solid Ta(C2H6Te)Cl5 (C2H6Te has SMILES C[Te]C) (molecular crystal, space group Cmc21, 2 formula units per primitive cell) was studied in rev-vdW-DF2 (remark: this method missed its lab check on differences between like compounds; melting and decomposition are ignored; this method overstates metal-organics' vapor pressures, on average over tenfold; this functional's sublimation energies depend on the pseudopotentials), where its log10(p_vap/Pa) at 25 °C equals -2.3, its log10(p_vap/Pa) at 75 °C equals 0.3, its log10(p_vap/Pa) at 125 °C equals 2.2, its log10(p_vap/Pa) at 175 °C equals 3.7 and its equilibrium sublimation temperature at p = 1 Torr equals 396 K. Pd on Zn's site in wurtzite ZnO [P63mc] (net spin 3 μB at charge +1 and 2 μB at charge 0) was studied in DD-r2SCAN + one-dimensional multiphonon theory with HSE06 coupling (remark: such values missed their lab check badly, and real capture can be far faster), where its hole capture cross-section σ_p at 300 K via direct multiphonon emission, defect charge q = 0 before capture equals 7.4e-17 cm². (Ga, La)-codoped w-AlN with Ga on 8.33% and La on 8.33% of cation sites (zero stress, one Al₄₀Ga₄La₄N₄₈ special quasirandom structure (SQS)) was studied in hybrid DFT (HSE06), where its stiffened longitudinal acoustic velocity along c equals 9.42 km/s. Within HSE06 on r2SCAN+rVV10 geometries, layered hexagonal (held flat) ZnO with Mg on 16.7% of the cation sites (clamped to the wurtzite phase's (0001) plane at -3% biaxial strain, one quasi-random Zn40Mg8O48 cell) (remark: this method missed its lab check) is found to have a calculated energy band gap (counting any defect levels) of 2.75 eV. Within r2SCAN + transition-state theory, interstitial H in amorphous In-Ga-Zn-O with an In:Ga:Zn atomic ratio of 1:3:6 (N = 154 atoms, sample 7) (remark: a learned potential made the glass; the activation energy is too high, to judge by measurements) is found to have a log10 D_eff [cm²/s] (T = 100 °C, E_F = CBM, trapping at q = -1) of -16.2, a log10 D_eff [cm²/s] (T = 200 °C, E_F = CBM, trapping at q = -1) of -13.1, a log10 D_eff [cm²/s] (T = 300 °C, E_F = CBM, trapping at q = -1) of -11.0 and a log10 D_eff [cm²/s] (T = 400 °C, E_F = CBM, trapping at q = -1) of -9.6. 4H-SiC(0001), with one H on each top Si atom, after adsorbing 4.1 HCl per nm² (0.98 nm² cell) was studied in r2SCAN+rVV10 (remark: a rebuilt layer, which a real surface needn't reach; on the hexagonally stacked one of this polytype's two terraces), where its back bonds broken per computational cell equals 4. Within optB88-vdW//r2SCAN+rVV10, MoO2Cl2 adsorbed on a full inhibitor layer of pyridine (bound by pyridine → C5H4N* + ½ H2; 4.7 per nm²), less one molecule per cell, on bare W(110) (1.48 nm² cell) (remark: not checked against measurements; it binds more strongly between the inhibitors; the adsorbed precursor has a lower state, perhaps behind a barrier; the inhibitors move aside, over an unknown barrier) is found to have an energy change on adsorption of the intact molecule (negative if bound) of -2.05 eV. An O atom (bonded to 1 In, 1 Ga and 1 Zn; to 1 In, 1 Ga and 2 Zn without the defect; 2.06 Å from the defect) at interstitial H (charge +1; as a hydroxyl; nearest metals Ga at 2.4 Å, Zn at 2.5 Å, In at 2.9 Å, Zn at 2.9 Å and Zn at 3.0 Å) in low-density amorphous InGaZnO₄ (5.24 g/cm³) was studied in HSE06 on r2SCAN geometries (remark: such values missed their lab check; a learned potential made the glass; includes a lasting rearrangement of the glass; the sign means little, as η is near 1), where its ¹⁷O NMR quadrupolar coupling parameter C_Q equals 4.27 MHz. Within CCSD(T)//ωB97X-D3(BJ), the gas-phase dissociation NHBr → NH + Br (remark: not checked against measurements) is found to have an energy required to break the bond at T = 0 K of 2.09 eV. Within DFT (r2SCAN), a vacancy on As's site in zinc-blende GaAs [F-43m] (charge +1) (remark: a lower structure may have been missed; this charge state may not be the stable one) is found to have a d(vac–Ga) for the 2 Ga atoms closest to the vacancy of 2.02 Å and a distance from the vacancy site to the 3rd–4th closest Ga atoms of 2.85 Å. Within transition-state theory on r2SCAN-D4//PBE0-D3(BJ), the gas-phase reaction VOCl3 + NH3 → VOCl2(NH2) + HCl (remark: not checked against measurements; the barrier from the reactants' complex may be much higher) is found to have a log10 of the pseudo-first-order rate coefficient (s⁻¹) at 200 °C under 100 Pa of the co-reactant of -4.2, a log10 of the pseudo-first-order rate coefficient (s⁻¹) at 300 °C under 100 Pa of the co-reactant of -2.9 and a log10 of the pseudo-first-order rate coefficient (s⁻¹) at 400 °C under 100 Pa of the co-reactant of -2.0. Within scalar-relativistic Hartree-Fock, a free pair of neutral helium and ruthenium atoms (lowest-energy state found, with respect to the isolated atoms) (remark: not checked against measurements) is found to have an E_int at R = 0.7 Å of 69.46 eV, an E_int at R = 0.8 Å of 42.91 eV, an E_int at R = 0.9 Å of 27.17 eV, an E_int at R = 1 Å of 17.46 eV, an E_int at R = 1.1 Å of 11.39 eV and an E_int at R = 1.2 Å of 7.588 eV.